Calculated properties

DFT (PBE) run on V4CN3 [Cmmm], on the lattice of Nb4CN3 (remark: doubtful) finished: largest spin moment on one atom = 0.306 μB
DFT (PBE) run on Zr2PbBaO6 [Pmm2] finished: longest distance from Pb to its first shell of neighbours = 2.558 Å
PET-OMat-S (machine-learned potential) run on Al4NiCoRu2 [R-3m], +1.2% strain applied along the [0001] axis finished: volume = 12.8 Å³ per atom
PBE+D3(BJ) run on ordered AlSe0.75S0.25 [P3m1], ε_biax = +0.8% in the (0001) plane finished: hole mass (harmonic mean over directions) = 0.451 m_e, energy relative to the unstrained cell = 0.915 meV/atom, mean in-plane stress, positive in tension = 0.912 GPa